B20 AlPt (space group P2_13), Sb-for-Pt substitution (Sb_Pt), 1 in 16; GGA-PBEsol; density of states within about 0.4 eV of the Fermi energy: 0.243 states/eV per atom
La8Sb2Se5S (space group Cm), far pair; HSE; density of states within about 0.4 eV of the Fermi energy: 0.459 states/eV per atom
Ag3YLa2Mg3 (space group Amm2); HSE12; density of states within about 0.4 eV of the Fermi energy: 0.640 states/eV per atom
Au16Fe2Ti9 (space group C2/m), far pair; r²SCAN; density of states within about 0.4 eV of the Fermi energy: 0.425 states/eV per atom
Rh6BaGe4 (space group P-6m2), neutral vacancy on the Rh sublattice (V_Rh) (5-fold site), 33-atom cell; GGA-PBEsol; density of states within about 0.4 eV of the Fermi energy: 0.414 states/eV per atom
Pd3Ni2 (space group C2/c); r²SCAN; density of states within about 0.4 eV of the Fermi energy: 0.981 states/eV per atom; spin polarization around the Fermi energy: -66.71 %; maximum site-projected spin moment: 1.069 μ_B
Sc4PAsSb2 (space group P2/m); BEEF-vdW; density of states within about 0.4 eV of the Fermi energy: 0.234 states/eV per atom
Zn6Pt3Ba2 (space group P31m), neutral H in an interstitial position (H_i), 33-atom cell; r²SCAN+D3(BJ); density of states within about 0.4 eV of the Fermi energy: 0.347 states/eV per atom
Al8CuPtRh2 (space group C222); HSE; density of states within about 0.4 eV of the Fermi energy: 0.328 states/eV per atom
RhMnBaP2 (space group I-4m2), neutral P on the Mn site (P_Mn), 25-atom cell; HSE; density of states within about 0.4 eV of the Fermi energy: 0.361 states/eV per atom
YSr2O3 (space group C2/m); r²SCAN; density of states within about 0.4 eV of the Fermi energy: 0.227 states/eV per atom
Zr3N2 (space group C2/m), Ti substituting for Zr (site 1 of 2), 1 in 21; GGA-PBEsol; density of states within about 0.4 eV of the Fermi energy: 0.468 states/eV per atom
Cr3V2 (space group I4/mmm); rev-vdW-DF2; density of states within about 0.4 eV of the Fermi energy: 0.775 states/eV per atom
WTa3 (space group P4/mmm), Hf-for-W substitution (Hf_W), 1 in 8; GGA-PBEsol; density of states within about 0.4 eV of the Fermi energy: 1.098 states/eV per atom
La2Pd4As3Te (space group P-4m2), Bi substituting for As (4-fold site), 16.7% Bi; r²SCAN+SOC; density of states within about 0.4 eV of the Fermi energy: 0.439 states/eV per atom
YTi2Al4 (space group I4/mmm), neutral N interstitial, 28-atom cell; GGA-PBEsol; density of states within about 0.4 eV of the Fermi energy: 0.789 states/eV per atom